trigonal CsKPbF6 (space group P3m1)
functional: DFT (LDA)
remark: doubtful: the cell and its end members may not have kept one structure
energy of mixing ΔE_mix (reference states: Cs2PbF6 and K2PbF6, both in space group P-3m1): 17.71 meV/atom